Compound & Symmetry & System & Theory & Remark & Result \\
\hline
InGa3P3As & Amm2 & -1% uniaxial strain along [001] & MACE-MPA-0+D3(BJ) (machine-learned potential) & - & minimum optical phonon frequency ω_min at the Γ point (imaginary modes negative) 63.43 cm⁻¹ \\
MgPt2In & I4/mmm, tetragonal & ε_biax = +3% in the (001) plane, all other strains zero & LAK & - & D(E) averaged from about 0.2 eV below to about 0.2 eV above EF 0.365 states/eV per atom; average Fermi velocity 7.728 10⁵ m/s \\
In2PbICl5 & P1, triclinic & - & DFT-LDA & doubtful: it includes the strain energy of another functional's geometry & ΔEf -1.12 eV atom⁻¹ \\
Ta3ZrW2 & P4/mmm, tetragonal & +3% [001] uniaxial strain, lateral dimensions fixed & EAM (force field) & - & energy difference ΔE with respect to the unstrained lattice 11.19 meV atom⁻¹; stress along the uniaxial loading direction (positive for tension) 6.348 GPa \\
Ba2OsO6 & P-3m1, trigonal & - & hybrid DFT (HSE06) & - & calculated lowest direct band-gap energy E_dir 2.285 eV \\
PdCuAsO & P4/nmm, tetragonal & - & HISS & - & D(E) averaged from about 0.2 eV below to about 0.2 eV above EF 0.384 states/eV per atom \\
SrBiS2Cl & C2/m, monoclinic & - & GW (G0W0 from r2SCAN) & - & calculated E_gap 3.06 eV \\
In3AlSbAs3 & Cm, monoclinic & - & PET-OMat-S (machine-learned potential) & - & minimum optical phonon frequency ω_min at the Γ point (imaginary modes negative) 37.42 cm⁻¹ \\